| formula | symmetry | method | result | experimental value |
|---|---|---|---|---|
| MgGaAlTe4 | I-4 | hybrid DFT (HSE06) | calculated smallest direct band-gap energy E_g,dir 2.55 eV | - |
| chalcopyrite CuGaS2 | I-42d | hybrid DFT (HSE06) | calculated smallest direct band-gap energy E_g,dir 2.15 eV; calculated band gap in the presence of spin-orbit coupling 2.14 eV | band gap 2.4 eV, band gap 2.5 eV (chalcopyrite) |
| Ni2ZrO4 | Fd-3m | r2SCAN+U | calculated smallest direct band-gap energy E_g,dir 3.71 eV | - |
| ferroelectric KH2AsO4 | - | hybrid DFT (HSE06) | calculated smallest direct band-gap energy E_g,dir 6.08 eV | - |
| Ba2Ta2O7 | Cmcm | hybrid DFT (HSE06) | calculated smallest direct band-gap energy E_g,dir 4.42 eV; calculated band gap in the presence of spin-orbit coupling 4.35 eV | - |
| Mn3Ga2O8 | C2/m | hybrid DFT (HSE06) | calculated smallest direct band-gap energy E_g,dir 2.64 eV | - |
| MgV2O5 | Cmcm | hybrid DFT (HSE06) | calculated smallest direct band-gap energy E_g,dir 3.88 eV; volumetric mass density 3.40 g/cm³; decomposition energy (negative if stable) -3 meV/atom | - |
| Sr3(AsO4)2 | R-3m | hybrid DFT (HSE06) | calculated smallest direct band-gap energy E_g,dir 6.25 eV; volumetric mass density 4.93 g/cm³; decomposition energy (negative if stable) -131 meV/atom | - |
| Bi2TeS2 | R3m | hybrid DFT (HSE06) | calculated smallest direct band-gap energy E_g,dir 1.15 eV; calculated band gap in the presence of spin-orbit coupling 0.31 eV | - |
| Bi2FeGaO6 | P1 | r2SCAN+U | calculated smallest direct band-gap energy E_g,dir 2.55 eV | - |
| Rb2SiS3 | C2/m | hybrid DFT (HSE06) | calculated smallest direct band-gap energy E_g,dir 3.99 eV | - |
| CaGa2SnN4 | I-42m | hybrid DFT (HSE06) | calculated smallest direct band-gap energy E_g,dir 2.23 eV | - |
| Sr2ZnS3 | Pnma | hybrid DFT (HSE06) | calculated smallest direct band-gap energy E_g,dir 3.34 eV | - |
| Sr2NCl | R-3m | hybrid DFT (HSE06) | calculated smallest direct band-gap energy E_g,dir 2.92 eV | - |
| AuGaO2 | P63/mmc | hybrid DFT (HSE06) | calculated smallest direct band-gap energy E_g,dir 2.69 eV; calculated band gap in the presence of spin-orbit coupling 0.98 eV | - |
| CoSeO4·5H2O | P-1 | hybrid DFT (HSE06) | calculated smallest direct band-gap energy E_g,dir 4.43 eV | - |
| weberite-type Na2Te2O7 | - | hybrid DFT (HSE06) | calculated smallest direct band-gap energy E_g,dir 2.71 eV | - |
| ZnIn2SnP4 | I-42m | r2SCAN+rVV10 | calculated smallest direct band-gap energy E_g,dir 1.10 eV | - |
| CdAs2O6 | P-31m | hybrid DFT (HSE06) | calculated smallest direct band-gap energy E_g,dir 4.64 eV | - |
| CuCdGaS3 | Cm | hybrid DFT (HSE06) | calculated smallest direct band-gap energy E_g,dir 1.42 eV; calculated band gap in the presence of spin-orbit coupling 1.41 eV | - |
| GaAlN2 | Pmc21 | hybrid DFT (HSE06) | calculated smallest direct band-gap energy E_g,dir 4.38 eV; calculated band gap in the presence of spin-orbit coupling 4.37 eV | - |
| Ba2PbO3 | P21/c | hybrid DFT (HSE06) | calculated smallest direct band-gap energy E_g,dir 3.54 eV; volumetric mass density 6.97 g/cm³; decomposition energy (negative if stable) 11 meV/atom | - |
| SiSe | Cmc21 | hybrid DFT (HSE06) | calculated smallest direct band-gap energy E_g,dir 1.14 eV; calculated band gap in the presence of spin-orbit coupling 1.01 eV | - |
| Sr3Al2O6 | Pa-3 | hybrid DFT (HSE06) | calculated smallest direct band-gap energy E_g,dir 5.70 eV | band gap 6.3 eV |
| PdSO3 | P21/m | vdW-DF3-opt2 | calculated smallest direct band-gap energy E_g,dir 1.58 eV | - |
| AgMgF3 | R-3c | hybrid DFT (HSE06) | calculated smallest direct band-gap energy E_g,dir 4.70 eV | - |
| BaBi6V4O20 | P-1 | hybrid DFT (HSE06) | calculated smallest direct band-gap energy E_g,dir 4.37 eV; volumetric mass density 6.50 g/cm³; decomposition energy (negative if stable) -16 meV/atom | - |
| Ba3HfTa4O15 | Pc | r2SCANh | calculated smallest direct band-gap energy E_g,dir 4.05 eV; calculated band gap in the presence of spin-orbit coupling 3.70 eV; volumetric mass density 8.03 g/cm³; decomposition energy (negative if stable) 5 meV/atom | - |
| Zn2GeSiP4 | I-4 | hybrid DFT (HSE06) | calculated smallest direct band-gap energy E_g,dir 2.07 eV; calculated band gap in the presence of spin-orbit coupling 1.87 eV | - |
| ZnB4O7 | Cmcm | hybrid DFT (HSE06) | calculated smallest direct band-gap energy E_g,dir 7.94 eV | - |
| BaSrCa2Si2O8 | P-3 | hybrid DFT (HSE06) | calculated smallest direct band-gap energy E_g,dir 5.86 eV | - |
| NbMoO4 | Cmmm | hybrid DFT (HSE06) | calculated smallest direct band-gap energy E_g,dir 0.94 eV; volumetric mass density 5.98 g/cm³; decomposition energy (negative if stable) 32 meV/atom | - |